Simulation summary

According to r2SCAN+rVV10, the (0001) face of Hf₃O in R3̄c, #167 has a work function of 4.4 eV. At the r2SCAN meta-GGA level, the (112) face of Sc₂Co₂Al in Immm, #71 shows a work function of 3.9 eV. At the r2SCAN meta-GGA level, the (5-3-22) surface of Li12Cd6In in R-3 shows a work function of 3.3 eV. At the r2SCAN meta-GGA level, the (110) face of Rh₂CdSi in P4/mmm, #123 shows a work function of 4.5 eV. According to r2SCAN meta-GGA, the (011) face of Ce₃Cu₄Ge₄ in Immm, #71 has a work function of 3.3 eV. According to r2SCAN meta-GGA, the (010) surface of TiCoPt in Cmcm has a work function of 4.7 eV. At the r2SCAN meta-GGA level, the (013) face of La₅N₄ in Immm, #71 shows a work function of 3.0 eV. According to r2SCAN meta-GGA, the (101̄4) face of ZrRh₃Ge₂ in P6₃/mmc, #194 has a work function of 4.4 eV.